Simulation summary

- low-density amorphous structure of InGaZnO4 at 4.75 grams per cubic centimetre, In atom (bonded to 5 O; to 4 O without the defect; 3.82 Å from the defect) at interstitial H (charge -1; as H on metal; nearest metals Ga at 1.6 Å, Ga at 2.0 Å, Ga at 2.8 Å, Zn at 3.3 Å and In at 3.4 Å): HSE06 on r²SCAN geometries (remark: such values missed their lab check, which had only other elements; a learned potential made the glass; usually not the lowest form at this charge) C_Q(¹¹⁵In) 272 MHz
- gas-phase dissociation ScCl3(NCMe)⁻ → ScCl3⁻ + MeCN, NCMe: acetonitrile: ωB97M-V//ωB97X-D3(BJ) (remark: not checked against measurements) energy of dissociation at 0 K 0.76 eV
- SiHF3* → SiHF2* + F* on the Si-terminated tetragonal WSi2(112) surface: optB88-vdW//rev-vdW-DF2 (remark: not checked against measurements) ΔE of reaction with adsorbates at infinite separation -0.88 eV
- rearranged amorphous SiO2 surface with free OH at an adsorbed HCl coverage of 0.7 nm⁻², 1.45 nm² supercell: r²SCAN+rVV10 (remark: a rebuilt layer, which a real surface needn't reach; from a provisional projection; one patch of a glass that a learned potential made) initial mean ICOHP of intact Si–O backbonds, surface Si later bonded to 1 added Cl -8.84 eV, post-modification mean ICOHP of surviving back bonds to O at surface Si bonded to 1 added Cl -8.60 eV
- pristine iridium (111) substrate, C atom (in C9H15Pt; bonded to 3 H and Pt; C-Pt 2.04 Å; one of 2 alike) of the adsorbed product of the step Pt(MeCp)Me3 → C9H15Pt* + H* (Pt(MeCp)Me3 dissociates at a C-H bond of the ring's methyl), adsorption density 0.98 nm⁻²: r²SCAN on r²SCAN+rVV10 geometries (remark: the product may have lower forms) ground-state Bader charge of C -0.11 e
- beta-Ga2O3, Hg incorporated on the Ga sublattice (Hg_Ga), 6-fold O-coordinated Ga site, mean distance 2.00 Å, total magnetic moment 1 μB for q = 0 and 0 μB for q = -1: r²SCAN (remark: the host also self-traps holes; such barriers missed their lab check, and real ones can be far lower) Marcus hole-capture barrier, q = -1 0.01 eV
- NH2⁻ formation from gaseous ZrF(NH2) by electron-induced ion-pair dissociation, leaving ZrF⁺: B2GP-PLYP-D3(BJ)//ωB97X-D3(BJ) (remark: not checked against measurements; a ground state's spin is unsure) thermochemical threshold at 0 K 10.35 eV
- single aluminum atom on the (100) face of copper: transition-state theory on PBEsol with r²SCAN+rVV10's prefactor (remark: the same calculation in r2SCAN+rVV10 missed its lab check on barriers) adatom hop rate per path along the easy diffusion direction at 25 °C 3300 s⁻¹, adatom hop rate per path along the easy diffusion direction at 100 °C 240000 s⁻¹, adatom hop rate per path along the easy diffusion direction at 250 °C 3.3e+07 s⁻¹, adatom hop rate per path along the easy diffusion direction at 400 °C 4.9e+08 s⁻¹
- F on O's site in amorphous In-Ga oxide (In:Ga = 2:1), at an O site originally bonded to Ga at 1.87 Å, Ga at 1.89 Å, In at 2.41 Å, In at 2.47 Å: DD-PBE0 (remark: a learned potential made the glass; not checked against measurements; one site in one model) (−1/+1) defect level below the bottom of the conduction band -0.12 eV
- alpha-Al2O3, Si–H defect pair (Si_Al–H_i), charge -1, spin 1/2, about C3 symmetry, nucleus: O with 3 Al at 1.78 to 1.88 Å, 2.6 Å from the atom with the most spin, mean of 3 alike: r²SCAN on HSE06 geometries ¹⁷O nuclear quadrupole coupling e²Qq/h 2.84 MHz, spin-up minus spin-down electron count in the atom's Voronoi cell 0.059 electrons
- monoclinic ZrO2 in P21/c, S on O's site, on the O site with 3 Zr neighbours at a mean 2.09 Å, net spin 1 μB at charge +5 and 0 μB at charge +4, in a metastable form at charge +4: HSE (remark: it has rearranged away from the named sites; one charge is never the lowest (negative U); an unsure charge correction) total mass-weighted distortion ΔQ (+5/+4) 2.31 amu^½ Å, maximum atomic displacement between charge states +5 and +4 0.13 Å
- interstitial H at the asymmetric 52.2° grain boundary (3 -4 0)/(2 -11 10) (Σ75) in bcc Mo, site ranked 107 of 210 from the most stable by a learned potential, 0.67 solute atoms per nm²: r²SCAN minimum H–Mo separation 1.83 Å, Q_Bader of solute H -0.55 e, Voronoi cell volume of the H solute 9.2 Å3
- gas-phase ion-pair formation e⁻ + Zr(NMe2)2(OH)2 → Zr(NMe2)(OH)2⁺ + NMe2⁻ + e⁻: ωB97M-V//ωB97X-D3(BJ) (remark: not checked against measurements) thermochemical threshold at 0 K 9.05 eV
- cubic CoSi2 in Fm-3m, freestanding 4.91 nm thick membrane with (111) surface orientation, made, atomic layers: 48, termination: Si on Co (both surfaces), as-cut outer layer spacing: 0.77 Å: r²SCAN (remark: not checked against measurements) per-atom excess energy E_exc vs. bulk (0 K) 0.054 eV/atom, excess energy per unit nominal surface area at 0 K 1.70 J m⁻²
- WCl4(NH2) → WCl4 + NH2 (gas phase): PBE0-D3(BJ)//ωB97X-D3(BJ) (remark: not checked against measurements) dissociation energy at 0 K 3.09 eV
- Gd/Ta co-doped tetragonal ZrO2 (P42/nmc) with 6.25% Gd and 6.25% Ta on the cation sites, σ = 0, single SQS configuration, Zr28Gd2Ta2O64: GGA-PBEsol (remark: not checked against measurements) short lattice constant of the pseudocubic cell 5.081 Å, median of the three pseudocubic lattice parameters 5.096 Å, length of the longest pseudocubic cell edge 5.187 Å
- Si at the Mo(110)/β-Si3N4(0001) coincidence interface, Γ = 1/1.05 atoms/nm², 15:2 interface supercell, twisted by 19.5°, Si3N4 lattice strained 3.6% and 1.5%: r²SCAN (remark: this method missed its lab check; an idealized interface, with no sites tried inside the Si3N4; the fracture surfaces are metastable; includes a transfer of charge that parted faces wouldn't have) change in Griffith work of interfacial separation per solute atom (Rice-Wang, negative if embrittling), solute on the Si3N4 fracture surface 0.17 eV, change in ideal work of separation per unit area on solute segregation, solute remaining on the Si3N4 surface 0.03 J m⁻²
- gas-phase dissociative ionization e⁻ + LaCl2(NMe2) → LaCl2⁺ + NMe2 + 2 e⁻: ωB97M-V//ωB97X-D3(BJ) (remark: not checked against measurements) thermochemical threshold at 0 K 9.63 eV
- CH3CHC* → CH2CHC* + H* on Ru(0001): RPBE//rev-vdW-DF2 activation energy from the adsorbed reactant 0.88 eV
- gas-phase dissociative electron attachment e⁻ + Hf(NMe2)(OH)3 → Hf(OH)3 + NMe2⁻: PBE0-D3(BJ)//ωB97X-D3(BJ) (remark: not checked against measurements) thermochemical threshold at 0 K 3.41 eV
- gaseous BMe(AsH3), name: (arsine)(methyl)boron: ωB97M-V//ωB97X-D3(BJ) (remark: a ground state's spin is unsure) B 2s weight in the hole orbital created by vertical ionization 36 %, B 2p weight in the hole orbital created by vertical ionization 34 %, H 1s weight in the hole orbital created by vertical ionization 9 %, As 4p weight in the hole orbital created by vertical ionization 6 %, C 2p weight in the hole orbital created by vertical ionization 5 %, contribution from outside the free atoms' occupied shells to the orbital emptied by vertical ionisation 4 %
- reaction Hf(OH)4⁺(g) → Hf(OH)3(g) + OH⁺(g): ωB97M-V//ωB97X-D3(BJ) (remark: not checked against measurements) energy of dissociation at 0 K 8.18 eV
- gas-phase reaction RuO4 + Si(CH3)(OSiH3)3 → RuO3(OSi(OSiH3)3)(CH3), second reactant: a molecular model of a methyl; surface modeled: a low-k organosilicate: ωB97M-V//ωB97X-D3(BJ) (remark: spin-contaminated) quantum tunnelling correction factor at 100 °C from the Eckart model for the highest transition state 1.1, quantum tunnelling correction factor at 200 °C from the Eckart model for the highest transition state 1.1, quantum tunnelling correction factor at 300 °C from the Eckart model for the highest transition state 1, quantum tunnelling correction factor at 400 °C from the Eckart model for the highest transition state 1
- gas-phase dissociative electron attachment e⁻ + TaO(OMe) → TaO⁻ + OCH3: B2GP-PLYP-D3(BJ)//ωB97X-D3(BJ) (remark: not checked against measurements; spin-contaminated) thermochemical threshold at 0 K 3.96 eV